Calculated properties

Compound; Symmetry; System; Method; Remark; Result
Rh4NiSi2; R-3m; neutral Si-on-Ni antisite, 28-atom cell; r²SCAN; -; density of states within about 0.4 eV of the Fermi level 0.575 states/eV per atom
LaRhPd2Al4; R-3m; neutral Al-on-Rh antisite, 32-atom cell, from the pure elements; WC; doubtful: it includes the strain energy of another functional's geometry; formation energy 2.10 eV
Ca3Ir2Ga; R-3c, #167; Si(Ga), 1 in 4; r²SCAN; -; "lattice constant a 8.420 Å; lattice constant c 14.40 Å; mean distance from the doped site to its 2 nearest neighbours 2.239 Å; change in volume per atom -0.218 %"
Mg2STe (110) surface; I-42d, #122; 6.4 Å film; r²SCAN; -; electron affinity 2.85 eV
Pd6NiCu; C2/m, #12; neutral Pd(Cu), 32-atom cell; r²SCAN; -; "mean outward shift of the defect site's first shell of neighbours 0.029 Å; largest shift of a host atom 0.035 Å"
Ca3RhCu (001) surface; Pmmn, #59; 19.4 Å film; GAM; doubtful; density of states within about 0.2 eV of the Fermi level 0.673 states/eV per atom
germanium dioxide (010) surface; Pna21, #33; 7.2 Å film; MACE-MPA-0 (machine-learned potential); -; surface energy 1.32 J/m2
ditantalum silicide; I4/mcm, #140; -; BEEF-vdW; -; density of states within about 0.4 eV of the Fermi level 0.598 states/eV per atom
In7GaAs5Sb3; R3m, #160; neutral As(i), 48-atom cell; HSE; -; calculated gap between filled and empty levels 0.000 eV
Sr2Pd4GeBi3; P-4m2; neutral Pd-on-Bi antisite (5-fold site), 30-atom cell, from the pure elements; GGA-PBEsol; -; formation energy 1.57 eV
Sc2Cu2Sn; P4/mbm; (100) surface, 10.6 Å film; r²SCAN; -; "mean distance to the nearest neighbour 2.630 Å; distance between the film's outermost nuclei 9.184 Å; shortest distance between two atoms 2.471 Å"
Sn3Si6C (100) surface; Imm2, #44; 7.8 Å film; r²SCAN; -; work function 4.51 eV